r2SCAN predicts that a Ga atom (bonded to 4 O; 3.81 Å from the defect) at an O vacancy (charge +2; the missing O was bonded to 2 In and 1 Ga; nearest metals In at 2.3 Å, In at 2.5 Å, Ga at 3.0 Å, In at 3.2 Å and Ga at 3.4 Å) in amorphous InGaZnO4 (remark: such values missed their lab check; a learned potential made the glass) has a ⁷¹Ga C_Q of -6.7 MHz and a quadrupolar asymmetry parameter ηQ of 0.85. r2SCAN predicts that a Ga atom (bonded to 4 O; 2.59 Å from the defect) at interstitial H (charge -1; as a hydroxyl; nearest metals Zn at 2.5 Å, In at 2.6 Å, Ga at 2.6 Å, Zn at 2.6 Å and Zn at 2.7 Å) in amorphous In-Ga-Zn oxide (In:Ga:Zn = 2:1:2) (remark: such values missed their lab check; a learned potential made the glass; it may ionize in a larger cell; metals trap two of the electrons, and in HSE06 such forms are almost never as stable as charge +1; the sign means little, as η is near 1) has a ⁷¹Ga C_Q of -14.4 MHz and a quadrupolar asymmetry parameter ηQ of 0.99. LAK on r2SCAN geometries predicts that a Ga atom (bonded to 4 O at 1.82 to 1.91 Å) (the lower in coupling of 2 such) in amorphous form of Ga2O3 (non-defective cell, melt-quench realization 2) (remark: such values missed their lab check; a learned potential made the glass) has a ⁷¹Ga C_Q of 12.6 MHz. LAK on r2SCAN geometries predicts that a Ga atom (bonded to 5 O at 1.87 to 2.02 Å) in amorphous In-Ga-Zn oxide (In:Ga:Zn = 1:2:1) (defect-free, quenched sample 4) (remark: such values missed their lab check; a learned potential made the glass) has a ⁷¹Ga C_Q of 12.0 MHz.